* bare amorphous Al2O3, top Al atom (originally bonded to 3 O) carrying 2 acac (the surface has 2 H on its O atoms), 1.11 nm² cell: r²SCAN+rVV10 (remark: a state may be metastable; one patch of a glass that a learned potential made) net Bader charge on the Al atom 2.62 e, total net charge on the ligands (Bader) -1.77 e, outward shift of the Al atom 0.83 Å, shortest Al-surface bond distance, d$_{min}$ 1.83 Å, CN of Al to the surface (remaining bonds, excluding ligands) 3
* reaction MoO(PhEt)* → MoO* + PhEt* on Mo(111), PhEt: ethylbenzene: RPBE//rev-vdW-DF2 (remark: this method puts whole depositions too far uphill) reaction energy relative to isolated adsorbed species, without coadsorbate interactions 0.34 eV
* gas-phase reaction ZnCl → Zn + Cl: a collision-limit estimate on PBE0-D3(BJ) (remark: not checked against measurements) log10 of an upper bound on the high-pressure rate constant in s⁻¹ at 200 °C -10.2, log10 of an upper bound on the high-pressure rate constant in s⁻¹ at 300 °C -5.9, log10 of an upper bound on the high-pressure rate constant in s⁻¹ at 400 °C -2.9
* first transition state in the aqueous oxidation of the Ge-Te bond of GeH2(OH)-TeGeH3 (a cluster model of GeTe) by Br2, 3 further explicit waters, etchant at 1 mol/L, multistep oxidation; at this point: Te-Br forms: ωB97M-V/SMD//B3LYP-D4 Wiberg bond order (WBO) of the germanium–tellurium bond to the leaving group 1, IAO atomic charge at the Ge centre 0.74 e, q$_{IAO}$(leaving Te) -0.16 e
* W, Pt at a substitutional site: RPBE (remark: the same calculation in PBEsol missed its lab check) one third of the trace of the isotropic elastic dipole tensor, Tr(P)/3 (positive if the defect expands the lattice) 0.0 eV
* H-transfer step from adsorbed CHC(O)O to the Ir(211) surface, CHC(O)O* → CC(O)O* + H*: harmonic transition-state theory on RPBE//rev-vdW-DF2 (remark: the saddle has no imaginary mode on a rigid slab; the saddle is mainly another motion than the bond's breaking) log10 k$_{f}$(200 °C) in s⁻¹ 7.3, log10 k$_{f}$(300 °C) in s⁻¹ 8.3, log10 k$_{f}$(400 °C) in s⁻¹ 9.1, 300 °C reverse rate constant per site at unit coverages, log10(k/s⁻¹) 1.5
* zinc-blende InP (F-43m), vacancy of In next to interstitial H, in its lowest form at each charge: HSE ΔE$_{f}$ (q = -1, E$_{F}$ = E$_{VBM}$) at a hydrostatic volume change ΔV/V$_{0}$ = -1.5% -61 meV, ΔE$_{f}$ (q = -1, E$_{F}$ = E$_{VBM}$) at a hydrostatic volume change ΔV/V$_{0}$ = +1.5% 38 meV, E$_{f}$(ε) − E$_{f}$(0) for charge state q = -1 with E$_{F}$ at the VBM, biaxial strain ε = -2% in the (001) plane, most favorable orientation -208 meV, E$_{f}$(ε) − E$_{f}$(0) for charge state q = -1 with E$_{F}$ at the VBM, biaxial strain ε = +2% in the (001) plane, most favorable orientation -132 meV, ΔE$_{form}$ (-1% strain, uniaxial stress ∥ [110], q = -1, E$_{F}$ at VBM, most stable orientation) -84 meV, ΔE$_{form}$ (+1% strain, uniaxial stress ∥ [110], q = -1, E$_{F}$ at VBM, most stable orientation) -40 meV
* gaseous TaCl3(OPh), name: trichloro(phenoxo)tantalum: ωB97M-V//ωB97X-D3(BJ) (remark: not checked against measurements) adiabatic ionization energy 6.51 eV
* gas-phase dissociative ionization e⁻ + GaCl2(StBu) → GaCl2⁺ + StBu + 2 e⁻: PBE0-D3(BJ)//ωB97X-D3(BJ) (remark: not checked against measurements) thermodynamic threshold energy at 0 K 11.46 eV
* SiH3F adsorbed on Si-terminated TaSi2(10-12): detailed balance with unit sticking on optB88-vdW//rev-vdW-DF2 (remark: the same calculation in rev-vdW-DF2 missed its lab check on binding energies; some starts fell apart, so it may be short-lived) log10 of the rate constant for desorption in s⁻¹ at 200 °C 8.4, log10 of the rate constant for desorption in s⁻¹ at 300 °C 9.8, log10 of the rate constant for desorption in s⁻¹ at 400 °C 10.8
* S vacancy in free-standing puckered monolayer SnS: dielectric-dependent range-separated hybrid r²SCAN (remark: such values missed their lab check) (+1/0) CTL above the VBM 1.24 eV, (+1/0) CTL below the CBM 1.84 eV, CTL (+1/0) w.r.t. vacuum -4.43 eV, (0/-1) CTL above the VBM 2.25 eV, (0/-1) CTL below the CBM 0.84 eV, CTL (0/-1) w.r.t. vacuum -3.42 eV
* W_Ru in a-Ru$_{70}$Ta$_{30}$, mean over sites: RPBE on r²SCAN geometries (remark: not checked against measurements; a learned potential made the glass; some hops don't start from their lowest state; sites were chosen for an easy hop of the host's atom) E$_{b}$(solute–V_Ru), neighbouring pair, positive for attraction 0.14 eV, vacancy-mediated migration barrier into an adjacent Ru vacancy 0.31 eV
* Cl/Si(001)-(2×1), Cl-covered everywhere but the reaction site, reaction H* + H* → H2(g) (recombinative desorption) at the two atoms of one dimer (Ge-H and Ge-H), 2.36 nm² cell: HSE06-D3(BJ)//r²SCAN+rVV10 (remark: not checked against measurements) overall reaction energy, products separated 1.55 eV, ΔE$_{rxn}$ (adsorbed products, before desorption) 1.39 eV, E$_{des}$ of the gaseous product 0.16 eV
* a single Ag adatom on graphene: rev-vdW-DF2 (remark: the same calculation in r2SCAN+rVV10 missed its lab check on barriers) minimum activation energy for surface diffusion by hopping 0.000 eV
* isolated neutral Ti–Ba diatomic system, lowest electronic state found, head-on collision, by centre-of-mass energy: scalar-relativistic PBE0 (remark: not checked against measurements) minimum internuclear distance at a collision energy of 1000 eV 0.613 Å, minimum internuclear distance at a collision energy of 3000 eV 0.4331 Å
* baddeleyite-type HfO$_{2}$, complex of F substituting for O and F substituting for O, in its lowest form at each charge: HSE (remark: not checked against measurements) lowest eigenvalue of the elastic dipole tensor in charge state 0 (positive for lattice expansion) -9.0 eV, intermediate principal elastic dipole component, charge 0 (sign convention: positive = expansive) 0.6 eV, elastic dipole tensor, max. principal value (q = 0, > 0 for expansion) 2.8 eV
* gaseous ZnEt(NHMe), name: ethyl(methylamido)zinc: binary-encounter-Bethe (BEB) theory on Hartree-Fock orbitals with an ωB97M-V threshold (remark: not checked against measurements) total ionization cross section at an incident electron energy of 10 eV 0.368 Å², total ionization cross section at an incident electron energy of 12 eV 0.975 Å², total ionization cross section at an incident electron energy of 15 eV 2.22 Å², total ionization cross section at an incident electron energy of 20 eV 5.14 Å², total ionization cross section at an incident electron energy of 30 eV 9.39 Å², total ionization cross section at an incident electron energy of 50 eV 13.0 Å²
* reaction Ti(N(CH3)2)(NH)* → Ti(HN(CH3)2)N* on N/Ti-terminated TiN(100): rev-vdW-DF2 (remark: this method missed its lab check) activation energy from the adsorbed reactant 2.05 eV
* methyl-functionalized amorphous SiO$_{2}$ (model of SiOCH) with 2.8 Si-CH$_{3}$/nm² and 1.4 OH/nm², reaction Si(OH)(OtBu)3 → C12H27O4Si* + H* (by O-H scission, opening one of the surface's Si-O bonds; Si(OH)(OtBu)3 = tris(tert-butoxy)(hydroxy)silane), 1.45 nm² cell: rev-vdW-DF2//r²SCAN+rVV10 (remark: not checked against measurements; one patch of a glass that a learned potential made; the slab may have a lower form) reaction energy to the adsorbed products relative to the separated reactants (annealed surface) -1.62 eV
* ZnO (P63mc) with Zr on 6.25% of the Zn sites (2.6×10²¹ cm⁻³), periodic array of neutral dopants, at the undoped r2SCAN lattice, no spin-orbit coupling: TASK on r²SCAN geometries (remark: the same calculation in HSE06 missed its lab check) calculated energy gap change due to doping, between the band edges of host character -0.325 eV
* orthorhombic Hf$_{0.5}$Zr$_{0.5}$O$_{2}$(100) slab supported on non-crystalline SiO$_{2}$, O atom (bonded to 2 Hf at 2.06 to 2.11 Å and 1 Zr at 2.14 Å; 2.7 Å from the defect's centre; 5.7 Å into the orthorhombic Hf0.5Zr0.5O2 from the interface) at an O vacancy (charge +1; spin moment 1 μB; 3.0 Å into the orthorhombic Hf0.5Zr0.5O2 from the interface) in a stack: PBEsol ΔSCF on HSE06 geometries (remark: atoms' shifts narrowly missed their lab check; one small model of the interface; the alloy is an ordered stand-in; the mean of any spin-split line) O 1s core-level shift (CLS) referenced to the same atom in the defect-free cell 0.17 eV
* coincidence interface of tetragonal MoSi2(110) with N-terminated wurtzite AlN(000-1), matched at 4:9 surface cells, rotated by 0.1°, AlN strained by -2.8% and -3.1%: r²SCAN (remark: not checked against measurements; an idealized interface; a lower structure may exist) energy per unit area to cleave the MoSi$_{2}$ just behind its interfacial layer 3.26 J m⁻²
* B3 AlP, Si substituting for P: r²SCAN (remark: the spin is unsure) number of unpaired electrons (q = 0) 1, number of unpaired electrons (q = -1) 0.0
* isolated neutral W–Os diatomic system, lowest electronic state found, spin-unrestricted: scalar-relativistic LDA (remark: unlike r2SCAN's) difference between the numbers of majority- and minority-spin electrons at 0.45 Å 0.00, difference between the numbers of majority- and minority-spin electrons at 1.3 Å 0.00, difference between the numbers of majority- and minority-spin electrons at 1.4 Å 0.00, difference between the numbers of majority- and minority-spin electrons at 1.5 Å 0.00, difference between the numbers of majority- and minority-spin electrons at 1.8 Å 0.00, difference between the numbers of majority- and minority-spin electrons at 2 Å 0.00
* Si(110):H, band of the bend of SiH bonded to Ge and two Si (2 modes per cell) at the reacting site after the step H* + H* → H2(g) (at two bonded surface atoms (Ge-H and Ge-H)), 1.3 nm² cell: GGA-PBEsol (remark: not checked against measurements; the product may have lower forms; rough, from few k-points) absolute IR intensity A per cell (E ∥ surface, both directions summed) 510 km/mol
* gas-phase reaction MoOCl4 + Si(NH2)(OSiH3)3 → Mo(NHSi(OSiH3)3)(OH)Cl4, second reactant: a molecular model of an amino group on oxide; surface modeled: silicon oxynitride: ωB97X-D3(BJ) separation in the product of the hydrogen and nitrogen atoms whose bond was cleaved 3.04 Å, residual H···N Mayer bond order in the product after cleavage of that bond 0.00, distance between the newly bonded Mo and N atoms in the product 1.89 Å, Mayer bond order of the new Mo-N bond in the product 1.27, distance between the newly bonded H and O atoms in the product 0.97 Å, Mayer bond order of the new H-O bond in the product 0.91
* gaseous AlCl2(OiPr)⁻, doublet, anion of: dichloro(isopropoxo)aluminium: ωB97X-D3(BJ) vibrational zero-point energy 2.752 eV
* thermal ALD cycle [RhCl(CO)$_{2}$]2/purge/O$_{3}$/purge for Rh growth on Rh(211), doses: 10 Pa for 2 s then 100 Pa for 10 s, with 5 s purges: a mean-field microkinetic model on rev-vdW-DF2 (worse than guessing on published processes) (remark: this model missed its lab check; every site acts as a step edge in the model; the model has no sink for the precursor's carbon, so any that stays limits growth; saturation is unsure, as dense layers rebuild the surface; the film may be impure; by-products leave only because the model's crowding weakens their binding; near this end, growth that counts as self-limited may still rise with the dose; near this end, growth may be false, as it's under a layer whose volatility is assumed) T$_{low}$ of the atomic layer deposition window, scanned from 50 to 400 °C 200 °C
* c-BN, O at an interstitial site, charge +1, 1 unpaired electron, no free-carrier scattering: HSE06 (partly with r²SCAN force constants) + T-matrix and Boltzmann transport (remark: the same calculation in r2SCAN missed its lab check on dopants that give free carriers; the defect's scattering is probably a little low; leaves out scattering by the defect's spin or reorientation; from a small supercell, whose images affect the defect strongly) κ$_{lat}$(300 K) at a defect concentration of 1×10¹⁷ cm⁻³ 903 W m⁻¹ K⁻¹, phonon thermal conductivity at 300 K and a defect density of 1 × 10¹⁸ cm⁻³ 889 W m⁻¹ K⁻¹, κ$_{lat}$(300 K) at a defect concentration of 1×10¹⁹ cm⁻³ 786 W m⁻¹ K⁻¹, κ$_{ph}$ (T = 300 K, N$_{def}$ = 1 × 10²⁰ cm⁻³) 483 W m⁻¹ K⁻¹, k$_{L}$ (300 K, defect conc. 1e21 cm⁻³) 211 W m⁻¹ K⁻¹
* diamond-cubic Ge (Fd-3m), In on Ge's site: r²SCAN with HSE06 band edges (remark: an unsure finite-size correction; spin-orbit coupling matters here, and is left out; may be too deep; only probably shallow; this method missed its lab check) (0/-1) CTL above the VBM 0.06 eV, (0/-1) CTL below the CBM 0.70 eV; vs expt.: Ge (Fd-3m): defect level above the valence band = 0.011 eV (for In, 298 K, acceptor); Ge (diamond, Fd-3m): defect level above the valence band = 0.011 eV (for In, acceptor)
* zinc blende AlN doped with 25% Nd on the cation sites, stress-free, one quasi-random Al36Nd12N48 cell: r²SCAN (remark: not checked against measurements) lattice parameter a 4.636 Å
* gas-phase Cl-loss channel [Ge(GeH$_{3}$)Cl$_{3}$]⁺ → [Ge(GeH$_{3}$)Cl$_{2}$]⁺ + Cl: ωB97M-V//ωB97X-D3(BJ) (remark: not checked against measurements) 0 K dissociation energy 1.49 eV